r²SCAN predicts that the lanthanum niobium oxide La₅Nb₂O₁₂ (C2/m) has a mean electron effective mass of 15.00 m_e.
r2SCAN+rVV10 predicts that the rubidium thallium plutonium selenide Rb₃TlPu₂Se₆ (C2/m) has a mean electron effective mass of 12.00 m_e.
r2SCAN+rVV10 predicts that C₁₂H₈Br₂N₂O₂Ru (Pc) has a mean electron effective mass of 6.30 m_e.
r²SCAN gives Sr2CaTeO6 (P21/c) a mean electron effective mass of 0.55 m_e.
r2SCAN+rVV10 gives C₁₂H₁₂N₈NiO (P1̄) a mean electron effective mass of 30.00 m_e.
r²SCAN gives the cesium silver fluoride Cs₅AgF₆ (C2/m) a mean electron effective mass of 0.60 m_e.
r²SCAN predicts that the yttrium tantalum oxide Y₃TaO₇ (Cmcm) has a mean electron effective mass of 2.00 m_e.
r2SCAN+U predicts that rock-salt MnO (Fm3̄m) has a mean electron effective mass of 0.32 m_e.
r²SCAN predicts that the calcium tantalum tungsten nitride Ca₂TaWN₅ (Cmc2₁) has a mean electron effective mass of 1.40 m_e.
r2SCAN+U gives the strontium titanium oxide Sr₂Ti₆O₁₃ (C2/m) a mean electron effective mass of 7.50 m_e.
r2SCAN+rVV10 gives the barium thorium zirconium arsenide Ba₃Th₂ZrAs₆ (C2/m) a mean electron effective mass of 0.24 m_e.
r²SCAN gives Rb2SrP2O6 (C2/m) a mean electron effective mass of 0.62 m_e.
r2SCAN+rVV10 predicts that XeF₂N₂O₄ (P1̄) has a mean electron effective mass of 1.90 m_e.
r²SCAN predicts that Na3NiH5 (Cmcm) has a mean electron effective mass of 0.58 m_e.
r2SCAN+U gives the silver cobalt fluoride AgCoF₄ (Cmmm) a mean electron effective mass of 5.60 m_e.
r2SCAN+rVV10 predicts that C₆H₁₄N₂O₉ (C2/c) has a mean electron effective mass of 4.00 m_e.
r²SCAN gives the cesium copper fluoride Cs₂CuF₆ (I4/mmm) a mean electron effective mass of 7.90 m_e.
r²SCAN predicts that MoLa₂SiO₈ (P2₁/c) has a mean electron effective mass of 19.00 m_e.
r2SCAN+U predicts that TiNa₃P₃O₉N (P1) has a mean electron effective mass of 48.00 m_e.
r2SCAN+rVV10 predicts that Cs2CuNbS4 (Fddd) has a mean electron effective mass of 2.50 m_e.
r2SCAN+U predicts that Tl2FeCrF6 (I4/mmm) has a mean electron effective mass of 0.48 m_e.
r²SCAN gives NaCaBeSi2O6F (P212121) a mean electron effective mass of 0.51 m_e.
r2SCAN+rVV10 gives RbAlS3 (Cc) a mean electron effective mass of 2.30 m_e.
r2SCAN+U predicts that PbVO₅P (P1̄) has a mean electron effective mass of 7.70 m_e.
r2SCAN+U predicts that Cr₃P₂O₈ (P1̄) has a mean electron effective mass of 15.00 m_e.
r2SCAN+rVV10 predicts that Ra₂SbI (R3̄m) has a mean electron effective mass of 0.42 m_e.
r2SCAN+rVV10 gives Fr2PuO2Cl4 (C2/m) a mean electron effective mass of 18.00 m_e.
r2SCAN+rVV10 gives RhO₂F₄ (P1̄) a mean electron effective mass of 4.80 m_e.
r2SCAN+U predicts that NiSnSbO6 (C2/c) has a mean electron effective mass of 7.60 m_e.
r2SCAN+U predicts that VP₃O₉ (P2₁2₁2₁) has a mean electron effective mass of 38.00 m_e.
r2SCAN+rVV10 gives the rubidium thallium lanthanum chloride RbTl₂LaCl₆ (R3) a mean electron effective mass of 43.00 m_e.
r2SCAN+rVV10 predicts that MoTeSe (R3m) has a mean electron effective mass of 0.66 m_e.